DFT results

Crystal	Symmetry	System	Functional	Remark	Effective energy of formation of the defect at low temperature, stoichiometric crystal [eV]
Pt$_2$Si (diplatinum silicide)	I4/mmm	Pt-site vacancy (VPt)	RPBE + dilute-defect thermodynamics	not checked against measurements	1.03